Computed values

r2SCAN+rVV10 run on single manganese atom on the (110) face of silver finished: energy change for site exchange with a surface atom = -0.213 eV
r2SCAN+rVV10 run on isolated Mn adatom on Cu(100) under 3% biaxial tensile strain finished: energy change for site exchange with a surface atom = -0.143 eV